First-principles data

compound, symmetry, functional, remark, bulk modulus [GPa]
hexagonal AlPd2Hf, "P6_3/mmc, #194", PET-OMAD-S (machine-learned potential), -, 152
tetragonal Na2RbTeH, "P4/mmm, #123", MACE-MPA-0 (machine-learned potential), -, 24
cubic ScLa3S4, "Pm-3m, #221", SevenNet-0 (machine-learned potential), -, 84
tetragonal ordered GaP0.4As0.6, "I-4m2, #119", PET-OMAD-S (machine-learned potential), -, 69
rhombohedral In3ScCd2O8, "R-3m, #166", MACE-MPA-0+D3(BJ) (machine-learned potential), -, 135
cubic CdNaAs, "F-43m, #216", PET-MAD-S 1.6 (machine-learned potential), -, 44
tetragonal InHg2AgSe4, "I-42m, #121", rev-vdW-DF2, -, 46
rhombohedral Hf2CAs, "R3m, #160", PET-MAD-S 1.6 (machine-learned potential), -, 158
rhombohedral ZrHfCSe, "R3m, #160", PBEsol, -, 171
tetragonal In2SrSe4, "I422, #97", optB88-vdW, -, 30
trigonal ZnCo2ScGe2, "P-3m1, #164", MACE-MPA-0 (machine-learned potential), -, 112
rhombohedral InZr2S, "R3m, #160", PET-MAD-S 1.6 (machine-learned potential), doubtful: it relaxed to a cell whose proportions differ from the given one's by over 8%, 113
tetragonal Co5NiTi, "P4/mmm, #123", EAM (force field), doubtful: it relaxed to a cell whose proportions differ from the given one's by over 8%, 139
TaZr2Mn, Immm, PBEsol, -, 147
orthorhombic GaZnCuTi, "Pmmm, #47", PBEsol, -, 129
orthorhombic AgScSrTe3, "Cmcm, #63", MACE-MPA-0+D3(BJ) (machine-learned potential), -, 41